Calculated properties

formula & space group & theory & remark & energy of formation [eV/atom] \\
\hline
BeCd3Se2Te2 & Fmm2 & HSE & doubtful: it includes the strain energy of another functional's geometry & -0.64 \\